Computed values

According to rev-vdW-DF2, bond scission in adsorbed CHCCHC to give 2 CHC* on Ru(10-11) (remark: not checked against measurements) has a ΔrE for separately adsorbed species of -0.27 eV.

According to RPBE//rev-vdW-DF2, the elementary step H₂(ads) + I(ads) → HI(ads) + H(ads) on Mo(111) (remark: not checked against measurements) has a ΔrE for separately adsorbed species of 1.55 eV.